Simulation summary

r2SCAN+rVV10//rev-vdW-DF2 predicts that the reaction SiCl* → Cl* + Si* on Si-terminated NbSi2(10-12) precovered with 3.9 N per nm² (A = 1.53 nm²) (remark: the same calculation in rev-vdW-DF2 missed its lab check on clean surfaces' barriers; the layer has a lower arrangement that the search missed; the surface itself rearranges; the search may have missed a lower arrangement of the layer) has a ΔΔE_TS (covered − clean, each vs. gas phase) of -0.13 eV.